Computed values

## cubic diamond (C), Mo substitutional, charge +1, spin 1/2, about C2v symmetry, nucleus: C with 3 C at 1.50 to 1.54 Å and 1 Mo at 1.86 Å, 1.86 Å from the atom with the most spin, mean of 2 alike
r2SCAN on HSE06 geometries results
remark: in a test radical the isotropic part was over 25% off the all-electron value
¹³C isotropic hyperfine parameter a_iso: -12.1 MHz
dipolar part of the ¹³C hyperfine interaction, (A∥ − A_iso)/2: -1.13 MHz

## 4H-SiC, complex of P at the C position and vanadium at the Si position, 4H polytype, charge 0, spin 1, on the quasi-cubic site of C and the quasi-cubic site of Si, about C3v symmetry, nucleus: C with 4 Si at 1.87 to 1.89 Å, 4.03 Å from the atom with the most spin, mean of 6 alike
r2SCAN on HSE06 geometries results
remark: in a test radical the isotropic part was over 25% off the all-electron value
¹³C isotropic hyperfine parameter a_iso: 4.29 MHz
dipolar part of the ¹³C hyperfine interaction, (A∥ − A_iso)/2: 0.51 MHz